Formula, Case, Theory, Remark, Principal ²⁷Al hyperfine value (smallest in size) [MHz], Principal ²⁷Al hyperfine value (middle in size) [MHz], Principal ²⁷Al hyperfine value (largest in size) [MHz]
wurtzite AlN, "Ge(Al)-Zr(Al), charge -1, spin 1/2, about Cs symmetry, nucleus: Al with 4 N at 1.87 to 1.90 Å, 3.01 Å from the atom with the most spin, mean of 2 alike", HSE06, the isotropic part lacks core polarization, 5.81, 6.08, 8.66
α-Al2O3, "C(O)-Si(Al), charge +1, spin 1, about C1 symmetry, nucleus: Al with 5 O at 1.84 to 1.98 Å and 1 C at 2.00 Å, 2.0 Å from the atom with the most spin", HSE06, the isotropic part lacks core polarization, 15.7, 16.2, 31.3